Simulation summary

PBEsol run on fourfold-coordinated F adjacent to Y in a 3.2 nm HfO₂ film on 1.4 nm of SiO₂ finished: equivalent oxide thickness = 2.12 nm